Calculated properties

Task: estimate the DFT-LDA result for orthorhombic GeSe.
Answer: conduction-band effective mass 0.18 m0

Q: What does GGA-PBEsol give for orthorhombic CsO3Cl in Pnma (+3.6% (001) biaxial strain)?
A: The conduction-band effective mass is 2.08 m0.

Task: estimate the r²SCAN result for rhombohedral ordered AlAs0.5Sb0.5 in R3m (-0.8% (0001) biaxial strain).
Answer: conduction-band effective mass 0.12 m0

Q: What does GGA-PBEsol give for orthorhombic ordered Sr0.5Ca0.5HfO3 in Pmm2?
A: The conduction-band effective mass is 0.74 m0.

Task: estimate the PBE+D3(BJ) result for hexagonal InS in P-6m2.
Answer: conduction-band effective mass 0.14 m0
Measurements on InS (orthorhombic, Pnnm) find an electron mass of 0.4 m_e.

Task: estimate the GGA-PBE result for monoclinic GeZrO4 in P21/m (-2% [010] uniaxial strain) (remark: doubtful).
Answer: conduction-band effective mass 1.23 m0

Task: estimate the GGA-PBE result for tetragonal ordered NaTa0.5Nb0.5O3 in P4/mmm (-3% (001) biaxial strain) (remark: doubtful).
Answer: conduction-band effective mass 0.37 m0

Q: What does PBE+U give for orthorhombic VCdAgO4 in Pnma (-3.6% [001] uniaxial strain)?
A: The conduction-band effective mass is 0.94 m0.

Task: estimate the GGA-PBE result for KAgH2O2 in Pm.
Answer: conduction-band effective mass 0.47 m0

Task: estimate the GGA-PBEsol result for orthorhombic Sn2Pb3O7 in Cmcm.
Answer: conduction-band effective mass 0.77 m0

Q: What does r²SCAN give for monoclinic ordered ZnSi0.5Ge0.5Sb2 in Pc?
A: The conduction-band effective mass is 0.22 m0.

Task: estimate the mBJ result for rhombohedral Be2RbBO3F2 in R32 (-3% [0001] uniaxial strain).
Answer: conduction-band effective mass 0.64 m0

Q: What does GGA-PBEsol give for SrAl2TiO6 in R32 (remark: doubtful)?
A: The conduction-band effective mass is 1.52 m0.

Q: What does GGA-PBE give for thortveitite-type Cd2As2O7 in C2/m (+1.5% biaxial strain in the (001) plane, other dimensions held) (remark: doubtful: the differences between the cells may be largely numerical noise or rounding)?
A: The conduction-band effective mass is 0.26 m0.

Q: What does DFT-LDA give for tetragonal TiAl2PbO6 in P4/mmm (remark: doubtful)?
A: The conduction-band effective mass is 1.11 m0.

Task: estimate the GGA-PBE result for orthorhombic GaLiAsCl in I212121.
Answer: conduction-band effective mass 0.53 m0